DFT results

At the r2SCAN+rVV10 level, the reaction O-H* + Ru(tmm)(CO)3 → O-Ru(CO)3(tmm·H)* (Ru(tmm)(CO)3 = tricarbonyl(trimethylenemethane)ruthenium) on methylated amorphous SiO2 (a model of SiOCH), with 2.8 Si-CH3 and 1.4 OH per nm² (1.45 nm² cell) (remark: one patch of a glass that a learned potential made; the saddle may be that of another motion; the slab may have a lower form) shows a net Bader charge of the reacting O atom at the TS of -1.48 e, a net Bader charge of the reacting H atom at the TS of 0.59 e, a net Bader charge of the reacting Ru atom at the TS of 0.95 e and a net Bader charge of the reacting C atom at the TS of -0.17 e. At the r2SCAN+rVV10 level, the etch step *Hf + *OH + HCl(g) → *Hf-Cl + H2O(g) (HCl turning OH into H2O; once the site has reacted with 1 HCl) on HfO2(-111) (monoclinic phase, bare surface) (1.31 nm² cell) shows a Bader charge of the reacting O at the TS of -1.29 e, a Bader charge of the reacting Cl at the TS of -0.44 e and a Bader charge of the reacting H at the TS of 0.43 e.